First-principles data

| compound | system | theory | remark | initial-state Ga 1s binding-energy shift (relative to its element's mean in the defect-free film) [eV] | initial-state Ga 1s binding-energy shift (relative to the same atom without the defect) [eV] |
|---|---|---|---|---|---|
| a-InGaZnO4 | Ga atom (bonded to 4 O; 3.61 Å from the defect) at interstitial H (charge -1; as a hydroxyl; nearest metals Zn at 2.4 Å, Ga at 2.5 Å, Ga at 2.7 Å, Zn at 2.9 Å and Zn at 2.9 Å) | DFT (r2SCAN) | not checked against measurements; a learned potential made the glass; it may ionize in a larger cell; metals trap two of the electrons, and in HSE06 such forms are almost never as stable as charge +1; without the cell's charged background, about 0.2 eV higher per unit of positive charge; with the core hole its sign may differ | -0.11 | -0.06 |
| a-Ga2O3 | Ga atom (bonded to 6 O; to 5 O without the defect; 3.84 Å from the defect) at an O vacancy holding one H (charge -1; as H on metal; the missing O was bonded to 3 Ga; nearest metals Ga at 1.7 Å, Ga at 1.9 Å, Ga at 2.2 Å, Ga at 2.7 Å and Ga at 3.2 Å) | DFT (r2SCAN) | not checked against measurements; a learned potential made the glass; metals trap two of the electrons, and in HSE06 such forms are almost never as stable as charge +1; without the cell's charged background, about 0.2 eV higher per unit of positive charge; with the core hole its sign may differ | -0.22 | -0.02 |
| amorphous mixed oxide of indium, gallium and zinc in the atomic proportions 1:3:2 | Ga atom (bonded to 4 O; to 5 O without the defect; 2.42 Å from the defect) at an O vacancy holding one H (charge -1; as H on metal; the missing O was bonded to 3 Ga and 1 Zn; nearest metals Ga at 2.0 Å, Ga at 2.2 Å, Ga at 2.4 Å, Zn at 2.4 Å and Ga at 3.0 Å) | DFT (r2SCAN) | not checked against measurements; a learned potential made the glass; it may ionize in a larger cell; metals trap two of the electrons, and in HSE06 such forms are almost never as stable as charge +1; includes a lasting rearrangement of the glass; without the cell's charged background, about 0.2 eV higher per unit of positive charge; with the core hole its sign may differ | 0.16 | 0.15 |
| amorphous ternary oxide containing indium and gallium in a mole ratio of 3 to 1 | Ga atom (bonded to 4 O; 3.79 Å from the defect) at an O vacancy holding one H (charge -1; as H on metal; the missing O was bonded to 3 In and 1 Ga; nearest metals Ga at 1.6 Å, In at 2.3 Å, In at 2.6 Å, In at 3.0 Å and In at 3.6 Å) | DFT (r2SCAN) | not checked against measurements; a learned potential made the glass; it may ionize in a larger cell; metals trap two of the electrons, and in HSE06 such forms are almost never as stable as charge +1; without the cell's charged background, about 0.2 eV higher per unit of positive charge; with the core hole its sign may differ | -0.33 | -0.12 |